Calculated properties

Task: estimate the r2SCAN result for Al2 O1 Y6 (space group No. 225).
Answer: formation enthalpy -0.86 eV atom⁻¹

Q: What does r2SCAN give for C6 Nb5 Ta1 (space group No. 12)?
A: The formation enthalpy is -0.65 eV atom⁻¹.

Q: What does r2SCAN give for Ga1 La2 Pd1 (space group No. 74)?
A: The formation enthalpy is -0.76 eV atom⁻¹.

Task: estimate the r2SCAN+rVV10 result for B1 Be3 N4 O1 P1 (space group No. 4).
Answer: formation enthalpy -1.57 eV atom⁻¹

Q: What does r2SCAN+rVV10 give for B2 O4 Ra1 (space group No. 58)?
A: The formation enthalpy is -2.90 eV atom⁻¹.

Task: estimate the r2SCAN result for Co3 Ir1 P2 Si2 (space group No. 4).
Answer: formation enthalpy -0.55 eV atom⁻¹

Task: estimate the HSE06 result for La3 N3 O9 Sc2 Si3 (space group No. 167).
Answer: formation enthalpy -2.83 eV atom⁻¹

Q: What does r2SCAN give for RuIr3Te8 (space group P-3m1)?
A: The formation enthalpy is -0.25 eV atom⁻¹.

Task: estimate the r2SCAN result for Fe2 O7 Tl2 (space group No. 227).
Answer: formation enthalpy -1.12 eV atom⁻¹

Task: estimate the r2SCANh result for Ag12 As1 Ir11 S24 (space group No. 164).
Answer: formation enthalpy -0.42 eV atom⁻¹

Task: estimate the r2SCAN result for BaTi2As2O (space group P4/mmm).
Answer: formation enthalpy -1.81 eV atom⁻¹

Task: estimate the r2SCAN result for Pd3 S4 Tl2 (space group No. 69).
Answer: formation enthalpy -0.46 eV atom⁻¹

Q: What does HSE06 give for Bi7 I1 La8 O32 (space group No. 1)?
A: The formation enthalpy is -1.92 eV atom⁻¹.

Q: What does r2SCAN give for Al5 Cu1 O8 (space group No. 212)?
A: The formation enthalpy is -2.91 eV atom⁻¹.

Task: estimate the r2SCAN+U result for Hf1 La2 Mg1 O6 (space group No. 148).
Answer: formation enthalpy -3.71 eV atom⁻¹

Task: estimate the r2SCAN result for Ga2 La6 Pt1 (space group No. 189).
Answer: formation enthalpy -0.61 eV atom⁻¹